We ran r2SCAN on SmCoSi (space group P4/nmm) and found that its real part of the dielectric constant at a wavelength of 633 nm is 4.2 and its imaginary part of the dielectric function at 633 nm is 16. We ran r2SCAN on Ru<sub>2</sub>YGe<sub>3</sub> (space group Cmcm) and found that its real part of the dielectric constant at a wavelength of 633 nm is 5.7 and its imaginary part of the dielectric function at 633 nm is 16. When Cu3Ni4ZrO12 (space group Im-3) is calculated with r2SCAN+U, the real part of the dielectric constant at a wavelength of 633 nm is 1.5 and the imaginary part of the dielectric function at 633 nm is 4.2. When hcp hafnium is calculated with r2SCAN, the real part of the dielectric constant at a wavelength of 633 nm is 7.1 and the imaginary part of the dielectric function at 633 nm is 26. When Au<sub>2</sub>Rh<sub>7</sub>La<sub>3</sub> (space group R-3m) is calculated with r2SCAN, the real part of the dielectric constant at a wavelength of 633 nm is -7.7 and the imaginary part of the dielectric function at 633 nm is 23. We ran r2SCAN on Cu12Ge3Si (space group P4/mmm) and found that its real part of the dielectric constant at a wavelength of 633 nm is -18 and its imaginary part of the dielectric function at 633 nm is 5.7. We ran r2SCAN on AgCu<sub>2</sub>Mg<sub>3</sub>Y<sub>3</sub> (space group P-62m) and found that its real part of the dielectric constant at a wavelength of 633 nm is -10 and its imaginary part of the dielectric function at 633 nm is 18. We ran r2SCAN on NaCl-type thorium monophosphide and found that its real part of the dielectric constant at a wavelength of 633 nm is 2.0 and its imaginary part of the dielectric function at 633 nm is 2.9. When Pd<sub>2</sub>Te<sub>2</sub>Se (space group P2<sub>1</sub>/m) is calculated with r2SCAN, the real part of the dielectric constant at a wavelength of 633 nm is -10 and the imaginary part of the dielectric function at 633 nm is 19. We ran r2SCAN on Ga<sub>4</sub>Sc<sub>3</sub>Y (space group P4/mmm) and found that its real part of the dielectric constant at a wavelength of 633 nm is -0.48 and its imaginary part of the dielectric function at 633 nm is 27. We ran r2SCAN on IrBiBa<sub>2</sub>O<sub>6</sub> (space group Fm-3m) and found that its real part of the dielectric constant at a wavelength of 633 nm is 7.7 and its imaginary part of the dielectric function at 633 nm is 0.29. We ran r2SCAN on Ni<sub>4</sub>CaSb<sub>12</sub> (space group Im-3) and found that its real part of the dielectric constant at a wavelength of 633 nm is -1.5 and its imaginary part of the dielectric function at 633 nm is 25. When IrGe (space group Pnma) is calculated with r2SCAN, the real part of the dielectric constant at a wavelength of 633 nm is 9.0 and the imaginary part of the dielectric function at 633 nm is 15. We ran r2SCAN on MgScY<sub>2</sub> (space group P4/mmm) and found that its real part of the dielectric constant at a wavelength of 633 nm is 0.25 and its imaginary part of the dielectric function at 633 nm is 14. We ran r2SCAN on Cu<sub>2</sub>IrLa<sub>2</sub> (space group C2/m) and found that its real part of the dielectric constant at a wavelength of 633 nm is 0.01 and its imaginary part of the dielectric function at 633 nm is 19. We ran r2SCAN on Zn<sub>6</sub>CuRhBa<sub>2</sub> (space group Fm-3m) and found that its real part of the dielectric constant at a wavelength of 633 nm is 6.2 and its imaginary part of the dielectric function at 633 nm is 15. When Ni<sub>4</sub>Ca<sub>2</sub>Ge<sub>3</sub> (space group Cmce) is calculated with r2SCAN, the real part of the dielectric constant at a wavelength of 633 nm is -6.0 and the imaginary part of the dielectric function at 633 nm is 14. We ran r2SCAN on ZnLa<sub>6</sub>Si<sub>2</sub> (space group Immm) and found that its real part of the dielectric constant at a wavelength of 633 nm is -3.6 and its imaginary part of the dielectric function at 633 nm is 22. We ran r2SCAN on ZnAgMn (space group P4/nmm) and found that its real part of the dielectric constant at a wavelength of 633 nm is -8.1 and its imaginary part of the dielectric function at 633 nm is 13. We ran r2SCAN on Sn<sub>2</sub>PdBa<sub>2</sub> (space group C2/m) and found that its real part of the dielectric constant at a wavelength of 633 nm is 3.7 and its imaginary part of the dielectric function at 633 nm is 16. When Sn<sub>2</sub>Cu<sub>2</sub>Sr (space group C2/m) is calculated with r2SCAN, the real part of the dielectric constant at a wavelength of 633 nm is 4.3 and the imaginary part of the dielectric function at 633 nm is 16. We ran r2SCAN on La<sub>3</sub>BC<sub>2</sub>Br<sub>2</sub> (space group Pnma) and found that its real part of the dielectric constant at a wavelength of 633 nm is 3.8 and its imaginary part of the dielectric function at 633 nm is 3.1. We ran r2SCAN+rVV10 on Cu<sub>2</sub>Ba<sub>3</sub>As<sub>4</sub> (space group C2/m) and found that its real part of the dielectric constant at a wavelength of 633 nm is 9.5 and its imaginary part of the dielectric function at 633 nm is 12. We ran r2SCAN on Mo<sub>6</sub>ScS<sub>8</sub> (space group R-3) and found that its real part of the dielectric constant at a wavelength of 633 nm is 16 and its imaginary part of the dielectric function at 633 nm is 15.